DFT results

RPBE ΔSCF on r2SCAN+rVV10 geometries gives a surface Al atom (bonded to 6 Ni and 4 Al, and to F of the adsorbate; 0.1 Å above the adsorbate-free surface's top heavy atom) beside intact adsorbed TiF4 on pristine NiAl(110) (θ = 1.08 nm⁻²) (remark: its lab check passed, but had no case like this; its calibration, in a metal, may not carry over) a core-level Al 2p3/2 binding energy (from the Fermi level, calibrated to one measured line) of 73.02 eV.
PBEsol ΔSCF on r2SCAN+rVV10 geometries predicts that a surface Al atom (bonded to F and 4 O, and to F of the adsorbate; 3.3 Å below the adsorbate-free surface's top heavy atom) beside intact adsorbed BF3 on amorphous Al₂O₃ with a surface fluorine density of 7.2 nm⁻² (θ = 0.90 nm⁻²) (remark: its lab check passed, but had no case like this; one small patch, and a learned potential made the glass; the surface is metastable, as it has a lower form; its calibration, in a metal, may not carry over; a bond of the surface opens) has a core-level Al 2p3/2 binding energy (from the vacuum level of the adsorbate-free surface, calibrated to one measured line) of 81.24 eV.
PBEsol ΔSCF on r2SCAN+rVV10 geometries gives a surface Al atom (bonded to 3 N, and to O of the adsorbate; level with the adsorbate-free surface's top heavy atom) beside intact adsorbed MoO2Cl2 on pristine AlN(10-10) (θ = 1.08 nm⁻²) (remark: its lab check passed, but had no case like this; partly dissociated, with a bond stretched by over 18%; its calibration, in a metal, may not carry over; at best metastable, as a reacted form is lower) a core-level Al 2p3/2 binding energy (from the vacuum level of the adsorbate-free surface, calibrated to one measured line) of 77.78 eV.
RPBE ΔSCF on r2SCAN+rVV10 geometries gives a surface Al atom (bonded to 6 Al, and to N of the adsorbate; 0.4 Å above the adsorbate-free surface's top heavy atom) beside intact adsorbed pyridine on bare (111)-oriented aluminum surface (θ = 0.91 nm⁻²) (remark: its lab check passed, but had no case like this) a core-level Al 2p3/2 binding energy (from the Fermi level, calibrated to one measured line) of 73.09 eV and a core-level Al 2p3/2 binding-energy shift (relative to the substrate's own line) of 0.45 eV.
PBEsol ΔSCF on r2SCAN+rVV10 geometries predicts that a surface Al atom (bonded to 6 Ru and 3 Al, and to O of the adsorbate; level with the adsorbate-free surface's top heavy atom) beside reacted N2O (split into N2 (on Ru) and O (on Al and Ru)) on pristine RuAl(110) (θ = 1.00 nm⁻²) (remark: its lab check passed, but had no case like this; its calibration, in a metal, may not carry over; other products may be lower) has a core-level Al 2p3/2 binding energy (from the Fermi level, calibrated to one measured line) of 72.11 eV.